formula & system & theory & d$_{NN}$(B–S) at q = +3 [Å] & Δr(B) from the lattice site, q = +3 [Å] & d$_{NN}$(B–S) at q = +1 [Å] & Δr(B) from the lattice site, q = +1 [Å] & d$_{NN}$(B–Cd) at q = -1 [Å] & Δr(B) from the lattice site, q = -1 [Å] \\
\hline
greenockite (cadmium sulfide) & $\mathrm{B_{S}}$ defect & DFT-HSE06 & 1.84 & 2.74 & 1.83 & 2.94 & 2.26 & 0.06 \\